Simulation summary

| Formula | Case | Functional | Remark | Result |
|---|---|---|---|---|
| HfSSe (S-Hf-Se from the bottom) on SnS₂ bilayer in AbC CbA stacking | site letters run upward, cations lowercase and anions uppercase, layers constrained to equal in-plane lattice constants | HSE06-D3(BJ) on r²SCAN+rVV10 geometries | not checked against measurements; sensitive to the layer spacing, which this method didn't relax | energy relative to AbC AcB stacking 98.79 meV per unit cell |
| a bilayer of ZrSSe (S-Zr-Se from the bottom) on PtSe2 in AbC CbA stacking | sites lettered from the bottom, anions in capitals, strained to a common lattice | rev-vdW-DF2 | not checked against measurements; sensitive to the choice of valence shells | energy relative to AbC AcB stacking 58.16 meV per unit cell; interlayer spacing between the facing atomic planes 3.532 Å |